DFT results

Q: What does DFT-PBEsol give for a (110)-oriented surface of CaLi₄N₂ [I4₁/amd] (5.3 Å film)?
A: The vacuum work function is 2.54 eV.

Task: estimate the DFT-PBE result for a substitutional Pb impurity at the Sc site in a sheet of GeSc₂Te₄ (1 in 8) (remark: doubtful: the moment doesn't fit the electron count, so bands are partly filled on this k-mesh).
Answer: total spin magnetic moment of the cell 0.554 μB and highest spin magnetic moment among all atomic sites 0.083 μB

Q: What does PBE+D3(BJ) give for a 2D sheet of ordered WSe₁.₅Te₀.₅ [C2/m] (2 layers)?
A: The ⟨dNN⟩ is 2.568 Å, the thickness excluding van der Waals radii is 10.15 Å and the avg. interlayer spacing is 6.433 Å.

Task: estimate the MACE-MPA-0 (machine-learned potential) result for Ge₂O₆Ti [C2].
Answer: Voigt–Reuss–Hill shear modulus 19.80 GPa, Hill-averaged Young's modulus 46.78 GPa, highest Γ-point phonon frequency of the simulation cell 862.0 cm-1, GeO₂–TiO₂ mixing energy (P3221 endmembers as reference) -8.201 meV/atom, νH 0.181 and longitudinal sound speed in the polycrystalline material 3.946 km/s

Q: What does r2SCAN+rVV10 give for a substitutional Ni impurity at the Ti site in barium titanate [Amm2] (under +1% of biaxial strain in the (001) plane, 25% Ni)?
A: The calculated widest DOS gap near the Fermi level EF is 1.004 eV and the calculated highest occupied to lowest unoccupied eigenvalue gap is 0.405 eV.
Measurements on undoped BaTiO3 (perovskite, P4mm) find a band gap of 3.3 eV (approximate).

Task: estimate the DFT-r2SCAN result for a (112̄0)-oriented surface of layered lithium niobite (4.3 Å film) (remark: doubtful: it includes the strain energy of another functional's geometry).
Answer: surface energy γ 2.38 J m-2

Task: estimate the DFT-PBEsol result for a neutral vacant Si site (site 2 of 2) in ordered Ge₀.₂₅Si₀.₇₅O₂ [C2] (24-atom cell).
Answer: avg. 1NN radial relaxation around the defect (+ outward, − inward) -0.240 Å and largest displacement magnitude among host-lattice atoms 0.937 Å

Q: What does DFT (LDA) give for a substitutional N impurity at the C site in CO₂Ti₂ [I4̄m2] (1 in 5) (remark: doubtful: it includes the strain energy of another functional's geometry)?
A: The substitution energy is -3.55 eV.

Task: estimate the DFT-PBEsol result for a substitutional Sc impurity at the Zr site (6-fold site) in C₃Mo₂SiZr₂ [P6₃mc] (8.33% Sc).
Answer: density of electronic states g(E) within roughly 0.4 eV on either side of the Fermi level 0.372 states/eV per atom

Task: estimate the DFT-PBE result for ordered Sn₀.₅Si₀.₅O₂ [P4̄2₁m].
Answer: calculated min. direct gap 1.738 eV

Q: What does RPBE give for Co₂Nb [R3̄m] (under +0.5% of biaxial strain in the (111) plane)?
A: The density of electronic states g(E) within roughly 0.4 eV on either side of the Fermi level is 1.521 states/eV per atom.

Q: What does DFT (LDA) give for a 2D sheet of 3R-molybdenum diselenide (2 layers)?
A: The hole effective mass mh* harmonically averaged over directions is 1.320 m₀.